Calculated properties

CHCHC(O)CHCHCCH on the (110) surface of molybdenum was studied in optB88-vdW//rev-vdW-DF2 (remark: the same calculation in rev-vdW-DF2 missed its lab check), where its formation energy relative to CH4(g), H2O(g) and H2(g) equals 4.55 eV.